Crystal  Symmetry  Case  Functional  Remark  Result
ordered Hf$_{0.5}$Zr$_{0.5}$STe  -  freestanding sheet  AM05  doubtful  WF 4.90 eV
BaCoTaO$_5$  #15  -  MACE-MPA-0 (machine-learned potential)  -  incompressibility 110 GPa
Ti$_2$In$_2$N(10-11) slab  #166  10.8 Å thin film  HISS  -  WF 3.38 eV
AgNi$_2$GaF$_8$  #65  -  DFT-PBEsol  -  elastic Debye temperature θ$_D$ 328.0 K